orthorhombic rubidium molybdate in No. 62; r2SCAN (remark: has imaginary modes; without LO-TO splitting); ω_max(Γ) 914 1/cm
C2NTi3 in No. 71; r2SCAN; rms vibrational amplitude of titanium along a single axis at T = 0 K 0.036 angstrom; rms vibrational amplitude of carbon along a single axis at T = 0 K 0.049 angstrom; rms vibrational amplitude of nitrogen along a single axis at T = 0 K 0.049 angstrom
FeO8P2Zn2 in No. 2; r2SCAN+U; max. phonon frequency 1291 1/cm; highest zone-center longitudinal optical phonon frequency 1285 1/cm; average phonon frequency ⟨ω⟩ 457 1/cm; Debye temperature ΘD based on the mean phonon frequency ⟨ω⟩ 877 K; largest gap in the vibrational density of states (VDOS) 302 1/cm; phonon zero-point energy EZP 85.1 meV per atom
scandium gallium aluminum oxide ScGa2AlO6 in No. 15; r2SCAN; band center of the strongest IR absorption 606 1/cm; maximum IR mode intensity 1322 km/mol; total integrated IR intensity 7829 km/mol; max. polar LO freq. 816 1/cm
GeSe4Sn in No. 112, at 600 K; r2SCAN+rVV10; phononic part of the thermal conductivity for heat flow along the crystallographic a axis 0.75 W/m·K; LTC along the b-axis 0.75 W/m·K; κph ∥ c 0.96 W/m·K
RbBa2BiO5 in Immm; r2SCAN (remark: without LO-TO splitting); ω_max(Γ) 553 1/cm
B4KLi3O8 in No. 148; r2SCAN; rms vibrational amplitude of potassium along a single axis at T = 298 K 0.123 angstrom; rms vibrational amplitude of lithium along a single axis at T = 298 K 0.118 angstrom; rms vibrational amplitude of boron along a single axis at T = 298 K 0.079 angstrom; rms vibrational amplitude of oxygen along a single axis at T = 298 K 0.089 angstrom
lanthanum platinum oxide La2PtO4 in No. 64; r2SCAN; average on-site harmonic force constant for lanthanum 209 N/m; average on-site harmonic force constant for platinum 283 N/m; average on-site harmonic force constant for oxygen 152 N/m
Mg2(BO3)F in Pnma; r2SCAN; RMS atomic displacement (Mg, a axis, 298 K) 0.070 angstrom; rms vibrational amplitude of Mg in the b direction at 298 K 0.073 angstrom; root mean square atomic displacement (Mg, ∥ c, 298 K) 0.082 angstrom; RMS atomic displacement (B, a axis, 298 K) 0.066 angstrom; rms vibrational amplitude of B in the b direction at 298 K 0.071 angstrom; root mean square atomic displacement (B, ∥ c, 298 K) 0.066 angstrom
BaCuScTeSe2 in Cmcm, holes; r2SCAN+SOC (remark: The undoped crystal's own electrons and holes change the coefficient by 10 μV/K or more up to 10¹⁸ per cm³ at 600 K and up to 10¹⁹ at 900 K, and the second set's often at heavier doping and lower temperature too. Those values hang on the gap, and on giving electrons and holes the same relaxation time. r2SCAN usually makes a gap too narrow. HSE06 gives these bands a gap of 0.93 eV); absolute Seebeck coefficient S(T = 300 K) at doping level N = 1e+18 cm⁻³ 416 μV/K; absolute Seebeck coefficient S(T = 300 K) at doping level N = 1e+19 cm⁻³ 227 μV/K; absolute Seebeck coefficient S(T = 300 K) at doping level N = 1e+20 cm⁻³ 87 μV/K; absolute Seebeck coefficient S(T = 300 K) at doping level N = 1e+21 cm⁻³ 29 μV/K
Mg2ScCr3S8 in R-3m, at 600 K; r2SCAN; phonon frequency below which 50% of the heat is carried for a grain size of 100 nm 75 1/cm; phonon frequency below which 90% of the heat is carried for a grain size of 100 nm 202 1/cm
K2CrH2F8 in P21/c; r2SCAN+U; RMS atomic displacement (H, a axis, 298 K) 0.186 angstrom; rms vibrational amplitude of H in the b direction at 298 K 0.183 angstrom; root mean square atomic displacement (H, ∥ c, 298 K) 0.206 angstrom; RMS atomic displacement (F, a axis, 298 K) 0.161 angstrom; rms vibrational amplitude of F in the b direction at 298 K 0.157 angstrom; root mean square atomic displacement (F, ∥ c, 298 K) 0.179 angstrom
mercury cadmium telluride HgCdTe2 in No. 156; r2SCAN+rVV10; heat capacity per unit mass at 300 K 0.172 J/g·K
PrBi2O4Cl in P4/mmm; r2SCAN+SOC; intrinsic electrical conductivity divided by the relaxation time at 900 K 0.00060 ×10¹⁸ per Ω m s
matlockite-type barium fluorochloride in No. 129, electron carriers; r2SCAN+SOC; absolute Seebeck coefficient S(T = 900 K) at doping level N = 1e+18 cm⁻³ -567 μV/K; absolute Seebeck coefficient S(T = 900 K) at doping level N = 1e+19 cm⁻³ -370 μV/K; absolute Seebeck coefficient S(T = 900 K) at doping level N = 1e+20 cm⁻³ -182 μV/K
Rb3SbS3 in P213; r2SCAN+rVV10 and r2SCAN; largest squared electromechanical coupling factor for thickness-shear vibration 0.3 %; largest effective transverse piezoelectric coefficient of a clamped film 0.04 C/m2; maximum piezoelectric energy-harvesting figure of merit (FOM) 0.03 GPa